Calculated properties

DFT-PBEsol gives a mercury-on-gallium substitution in Nb4InGaB2 (niobium indium gallium boride) in P-6m2 (1 in 4) a substitution energy E_sub of 1.01 eV.
r²SCAN+rVV10 gives Ca4Al5NiO13 (calcium aluminum nickel oxide) in P1 (far pair) a theoretical widest DOS gap near the Fermi level EF of 1.947 eV and a theoretical gap between the highest occupied and lowest unoccupied levels of 1.947 eV.
DFT-r2SCAN gives Ba3LaY3O9 (barium lanthanum yttrium oxide) in R3 an atomic volume of 17.8 Å^3/atom.
rev-vdW-DF2 predicts that the Mg-Au-Cu compound MgAu3Cu in C2/c has an average DOS within approximately ±0.4 eV of the Fermi level of 0.294 states/eV per atom.